Simulation summary

crystal, space group, case, functional, remark, result
amorphous InGaZnO4 of low density (5.24 g/cm³), -, hydroxyl's O at interstitial H (charge +1), HSE06 ΔSCF on r2SCAN geometries, "a learned potential made the glass; without the cell's charged background, about 0.2 eV higher per unit of positive charge; some sites aren't minima in HSE06; some sites include a lasting rearrangement of the glass", "O 1s ⟨ΔEb⟩ over 31 sites (zero at the mean O binding energy of the film without defects) 1.62 eV; O 1s binding energy minus its mean over O atoms in the defect-free film, lowest of 31 sites 0.45 eV; O 1s core-level binding energy shift relative to the O average in the defect-free film (maximum over 31 sites) 2.28 eV; site-averaged oxygen 1s core-electron binding energy shift (ΔCEBE) for the 5 sites bonded to 1 gallium and 1 zinc atoms, relative to the oxygen mean in the defect-free film 1.60 eV; mean O 1s binding energy of the 4 sites bound to 2 In minus that of all O atoms in the defect-free film 1.14 eV; site-averaged oxygen 1s core-electron binding energy shift (ΔCEBE) for the 6 sites bonded to 2 indium and 1 zinc atoms, relative to the oxygen mean in the defect-free film 1.39 eV"
gaseous MnCpF⁻, -, "septet, anion of: (cyclopentadienyl)fluoromanganese", PBE0-D3(BJ)//ωB97X-D3(BJ), a ground state's spin is unsure; the ion may have a lower form, spin-state electronic energy gap (quintet minus septet) 0.02 eV
amorphous In-Ga-Zn oxide (In:Ga:Zn = 1:3:2), -, "O atom (bonded to 1 In, 1 Ga and 3 Zn; 3.98 Å from the defect) at interstitial H (charge -1; as H on metal; nearest metals In at 1.7 Å, Zn at 1.9 Å, Ga at 2.3 Å, Ga at 2.9 Å and In at 3.3 Å)", LAK on r2SCAN geometries, such values missed their lab check; a learned potential made the glass; usually not the lowest form at this charge, ¹⁷O quadrupolar coupling constant C_Q 1.73 MHz
wurtzite ZnO, P63mc, "substitutional Sn on the Zn site complexed with interstitial H, charge +1, Cs symmetry, local vibrational mode: the highest of 4, mainly a stretch of O-H", DFT-r2SCAN, -, fractional contribution of the defect's hydrogen atom to the kinetic energy of the mode 0.95; normalized kinetic energy distribution (KED) weight in the mode for a neighboring O atom 0.97 Å away from the defect's H 0.05; tilt of the defect H atom's oscillation direction away from the c-axis 72 °
Al(CH3)I adsorbed on Al3Sc(111) exposing both Al and Sc atoms, -, -, r2SCAN+rVV10//rev-vdW-DF2, the same calculation in rev-vdW-DF2 missed its lab check, "formation energy relative to Al(s), CH4(g), HI(g) and H2(g) -1.78 eV"
a-SiO2 with an OH site density of 4.1 sites/nm², -, "reaction [C2H3O2]* + Ti(NMe2)4 → NMe2* + [C2H3O2]Ti(NMe2)3 (Ti(NMe2)4 = tetrakis(dimethylamido)titanium) at a full inhibitor layer of acetic acid (bound by AcOH + OH* → C2H3O2* + H2O; 3.4 per nm²), A = 1.45 nm² per cell", r2SCAN+rVV10, "not checked against measurements; from a constrained structure, not a true saddle; one patch of a glass that a learned potential made; the slab has a lower form", ΔETS (vs. separated reactants) -0.07 eV; activation barrier relative to the adsorbed state 0.67 eV
the gas-phase ion-pair formation e⁻ + Mg(OH)(OEt) → Mg(OEt)⁺ + OH⁻ + e⁻, -, -, ωB97M-V//ωB97X-D3(BJ), not checked against measurements, minimum energy thermochemically required for the reaction at 0 K 10.16 eV
gas-phase ion-pair dissociation e⁻ + InH(OH)2 → In(OH)2⁺ + H⁻ + e⁻, -, -, PBE0-D3(BJ)//ωB97X-D3(BJ), not checked against measurements, minimum energy thermochemically required for the reaction at 0 K 9.88 eV
gaseous Hf(NEtMe)3, -, name: tris(ethylmethylamido)hafnium, binary-encounter-Bethe (BEB) theory on Hartree-Fock orbitals with an ωB97M-V threshold, not checked against measurements; Hartree-Fock's electronic state may differ from DFT's, total electron-impact ionization cross section at 8 eV 1.05 Å²; total electron-impact ionization cross section at 10 eV 1.98 Å²; total electron-impact ionization cross section at 12 eV 3.29 Å²; total electron-impact ionization cross section at 15 eV 6.26 Å²; total electron-impact ionization cross section at 20 eV 13.5 Å²; total electron-impact ionization cross section at 30 eV 24.5 Å²
"one Au atom on free-standing pristine monolayer 1H-MoS2, at 2% biaxial tension", -, -, HSE06+rVV10 on r2SCAN+rVV10 geometries, the same calculation in r2SCAN+rVV10 missed its lab check, "adsorption energy at the most stable site, relative to the isolated atom (positive = bound) 0.81 eV; energy of the transition state for crossing the sheet, with the free atom as zero 3.10 eV"
a-In–Ga–Zn–O with cation ratio In:Ga:Zn = 10:1:1, -, "O atom (bonded to 2 In, 1 Ga and 1 Zn at 1.87 to 2.43 Å), defect-free quenched configuration #4", r2SCAN with semicore states, such values missed their lab check; a learned potential made the glass, ¹⁷O quadrupolar coupling constant C_Q 2.02 MHz
"layer-ordered wurtzite GaN with Sc on 41.7% of cation sites, filling one basal plane after the next adjacent one", -, "σ = 0, Ga28Sc20N48 cell, uniform +P → layered hexagonal → −P switching", DFT (LDA), not checked against measurements, "polarization switching barrier 135.7 meV per formula unit; reaction energy of polarization switching, E_final − E_initial, without dopant rearrangement -1.7 meV per formula unit"
bare W(110), -, "reaction Zr(NMe2)4 → C8H23N4Zr* + H* (by C-H scission; Zr(NMe2)4 = tetrakis(dimethylamido)zirconium) at a full inhibitor layer of acetic acid (bound by AcOH → C2H3O2* + ½ H2; 7.4 per nm²), 1.48 nm² cell, gas at 10 Pa", transition-state theory on rev-vdW-DF2//r2SCAN+rVV10, "not checked against measurements; assumes that the H is carried off; the inhibitors move aside, over an unknown barrier; with estimated vibrations", "base-10 logarithm of the per-site net rate in s⁻¹ at 150 °C, assuming no competing reactions -34.2; base-10 logarithm of the per-site net rate in s⁻¹ at 250 °C, assuming no competing reactions -29.0; base-10 logarithm of the per-site net rate in s⁻¹ at 350 °C, assuming no competing reactions -25.5"
alpha-Al2O3, -, "substitutional C on the O site, charge -1, spin 1/2, about C2 symmetry, nucleus: O with 4 Al at 1.80 to 2.09 Å, 2.64 Å from the atom with the most spin, mean of 2 alike", DFT-HSE06, -, Fermi contact hyperfine coupling a_iso of ¹⁷O -1.57 MHz; uniaxial hyperfine constant b of the oxygen-17 nucleus (A∥ = a + 2b) -1.25 MHz; net spin within the atom's Voronoi cell 0.005 electrons; p contribution to the site's PAW-sphere spin magnetisation 0.003 electrons
tetragonal polymorph of HfO2 (P42/nmc) with 3.12% of its cation sites taken by Al and 3.12% by Nb, -, "cell and ions relaxed to zero stress, single Hf30AlNbO64 SQS cell", r2SCAN+rVV10, "not checked against measurements; the tetragonal cell is distorted, and is tetragonal only on average; the cell is held, and may deform if free", one third of the trace of the optical dielectric tensor 4.74
the gas-phase ion-pair formation e⁻ + SiMe3(StBu) → SiMe2(StBu)⁺ + CH3⁻ + e⁻, -, -, ωB97M-V//ωB97X-D3(BJ), not checked against measurements, minimum energy thermochemically required for the reaction at 0 K 9.57 eV